amorphous Si34Zr3.4O38.2N24.4 | r²SCAN+rVV10 (remark: a learned potential made the glass) | electronic dielectric constant 3.08 | static permittivity εs 6.46
amorphous Li23.6O50.6B25.9 | r²SCAN+rVV10 (remark: a learned potential made the glass) | electronic dielectric constant 2.40 | static permittivity εs 6.80
amorphous Si31.1Ba2.2Al1.9B1.9O49.1N13.9 | r²SCAN+rVV10 (remark: a learned potential made the glass) | electronic dielectric constant 2.54 | static permittivity εs 5.61
amorphous Hf-Al-Zr-La-O (cation ratio Hf:Al:Zr:La = 60:16:16:8) | r²SCAN+rVV10 (remark: a learned potential made the glass) | electronic dielectric constant 4.22 | static permittivity εs 19.8
amorphous Si-Ba-O (cation ratio Si:Ba = 95:5) | r²SCAN+rVV10 (remark: a learned potential made the glass) | electronic dielectric constant 2.26 | static permittivity εs 4.54
amorphous (Zr0.81Ti0.19)O2 | r²SCAN+rVV10 (remark: a learned potential made the glass) | electronic dielectric constant 4.95 | static permittivity εs 25.7
amorphous Ta-Al-Nb-O (cation ratio Ta:Al:Nb = 80:12:8) | r²SCAN+rVV10 (remark: a learned potential made the glass) | electronic dielectric constant 4.14 | static permittivity εs 17.9
amorphous B-Si-Y-O (cation ratio B:Si:Y = 61:23:16) | r²SCAN+rVV10 (remark: a learned potential made the glass) | electronic dielectric constant 2.54 | static permittivity εs 5.69
amorphous Zr-Ti-Ta-Lu-O (cation ratio Zr:Ti:Ta:Lu = 45:27:21:7) | r²SCAN+rVV10 (remark: a learned potential made the glass) | electronic dielectric constant 4.81 | static permittivity εs 24.3
amorphous Si0.455N0.545:H (4.7 at.% H, 2.8 g/cm3) | r²SCAN+rVV10 (remark: a learned potential made the glass) | electronic dielectric constant 4.58 | static permittivity εs 9.02
amorphous Ti-Ta-Al-O (cation ratio Ti:Ta:Al = 49:31:20) | r²SCAN+rVV10 (remark: a learned potential made the glass) | electronic dielectric constant 4.55 | static permittivity εs 21.5
amorphous Si24.4Al6.3B5.9Sr5.5O29N29 | r²SCAN+rVV10 (remark: a learned potential made the glass) | electronic dielectric constant 3.22 | static permittivity εs 9.04
amorphous Ga-Zn-O (cation ratio Ga:Zn = 76:24) | r²SCAN+rVV10 (remark: a learned potential made the glass) | electronic dielectric constant 3.61 | static permittivity εs 11.0
amorphous As-S-Se-Ge (24 at.% S, 24 at.% Se and 23 at.% Ge, balance As) | r²SCAN+rVV10 (remark: a learned potential made the glass) | electronic dielectric constant 7.68 | static permittivity εs 12.3
amorphous As40S35Te25 | r²SCAN+rVV10 (remark: a learned potential made the glass) | electronic dielectric constant 9.91 | static permittivity εs 16.3
amorphous Zr-Ta-Hf-O (cation ratio Zr:Ta:Hf = 54:27:19) | r²SCAN+rVV10 (remark: a learned potential made the glass) | electronic dielectric constant 4.63 | static permittivity εs 22.0
amorphous (Zr0.55Ti0.45)O2 | r²SCAN+rVV10 (remark: a learned potential made the glass) | electronic dielectric constant 5.14 | static permittivity εs 26.6
amorphous Zn43In30Ga27 oxide | r²SCAN+rVV10 (remark: a learned potential made the glass) | electronic dielectric constant 4.15 | static permittivity εs 14.2
amorphous Hf-Ta-O (cation ratio Hf:Ta = 71:29) | r²SCAN+rVV10 (remark: a learned potential made the glass) | electronic dielectric constant 4.44 | static permittivity εs 20.3
amorphous Hf70La30 oxynitride with 50% N | r²SCAN+rVV10 (remark: a learned potential made the glass) | electronic dielectric constant 5.88 | static permittivity εs 26.9
amorphous Si-K-B-O (cation ratio Si:K:B = 57:30:13) | r²SCAN+rVV10 (remark: a learned potential made the glass) | electronic dielectric constant 2.14 | static permittivity εs 5.55
amorphous Si50Y29La21 oxide | r²SCAN+rVV10 (remark: a learned potential made the glass) | electronic dielectric constant 3.15 | static permittivity εs 12.1
amorphous Te26.7O60Li13.3 | r²SCAN+rVV10 (remark: a learned potential made the glass) | electronic dielectric constant 4.07 | static permittivity εs 21.1
amorphous Se-As-Ge (23 at.% As and 11 at.% Ge, balance Se) | r²SCAN+rVV10 (remark: a learned potential made the glass) | electronic dielectric constant 7.39 | static permittivity εs 11.4